[PBEsol] Sc4CSeS2 in Fmmm: density of states within about 0.4 eV of the Fermi level = 0.350 states/eV per atom